* Ba3GeHN3 (space group R3m, rhombohedral): HSE06 formation energy -0.37 eV atom⁻¹
* palmierite-type Ba3O8V2: r2SCAN formation energy -3.15 eV atom⁻¹
* Se5Ta3Te (space group P3m1, trigonal): r2SCAN+rVV10 formation energy -0.81 eV atom⁻¹
* Sc3RhC4 (space group Immm): r2SCAN+rVV10 formation energy -0.64 eV atom⁻¹
* Ca2H3I (space group P-3m1, trigonal): r2SCAN+rVV10 formation energy -0.97 eV atom⁻¹
* Li6SrSi (space group R-3m): r2SCAN formation energy -0.11 eV atom⁻¹
* Br3CaIn (space group Cmcm, orthorhombic): r2SCAN+rVV10 formation energy -1.68 eV atom⁻¹
* CaFNiP (space group P4/nmm, tetragonal): r2SCAN formation energy -2.13 eV atom⁻¹
* KZnSb (space group P63/mmc): r2SCAN formation energy -0.52 eV atom⁻¹
* Ag2ZnTeI2 (space group P3m1): r2SCAN+rVV10 formation energy -0.32 eV atom⁻¹
* AlLiS4Si (space group I-4, tetragonal): r2SCAN formation energy -1.16 eV atom⁻¹
* C2La2S (space group C2/m, monoclinic): r2SCAN formation energy -1.23 eV atom⁻¹
* As3Ge2Li (space group Cc, monoclinic): r2SCAN+D4 formation energy -0.20 eV atom⁻¹
* B2O8Si2Sr (space group P-3, trigonal): r2SCAN formation energy -2.98 eV atom⁻¹
* Nowotny–Juza AsLiMg: r2SCAN+rVV10 formation energy -0.89 eV atom⁻¹
* HSnTh (space group Cmcm, orthorhombic): r2SCAN formation energy -0.56 eV atom⁻¹
* CuHfNaSSe2 (space group Cmcm, orthorhombic): r2SCAN formation energy -1.27 eV atom⁻¹
* Sc3CS2 (space group P-3m1): r2SCAN formation energy -1.74 eV atom⁻¹
* CdCsCuS2 (space group Cm, monoclinic): r2SCAN formation energy -0.85 eV atom⁻¹
* CuAlSn2As4 (space group I-4): HSE06 formation energy -0.23 eV atom⁻¹
* BBaH5 (space group F-43m, cubic): r2SCAN+rVV10 formation energy -0.50 eV atom⁻¹
* B2CRh2Th (space group I4/mmm, tetragonal): r2SCAN formation energy -0.74 eV atom⁻¹
* LiN4Zr3 (space group Pm-3m, cubic): r2SCAN formation energy -1.73 eV atom⁻¹
* BaS3 (space group P-421m): r2SCAN formation energy -1.28 eV atom⁻¹
* K2PdPt (space group Pmma, orthorhombic): optB86b-vdW formation energy 0.09 eV atom⁻¹
* cristobalite-type AsBO4 (space group I-4, tetragonal): PBEsol formation energy -1.75 eV atom⁻¹
* NaNbO2 (space group P6_3/mmc, hexagonal): r2SCAN formation energy -2.47 eV atom⁻¹
* Bi2O3S2Th (space group P4/nmm, tetragonal): r2SCAN+rVV10 formation energy -2.07 eV atom⁻¹
* PbInNbS2 (space group R3m): PBEsol formation energy -0.76 eV atom⁻¹
* Hg2Pd3S2 (space group R-3m, rhombohedral): r2SCAN formation energy -0.34 eV atom⁻¹
* Co2Ge2Sm (space group I4/mmm, tetragonal): r2SCAN formation energy -0.56 eV atom⁻¹
* Be2Si2TiV (space group P-3m1, trigonal): r2SCAN formation energy -0.39 eV atom⁻¹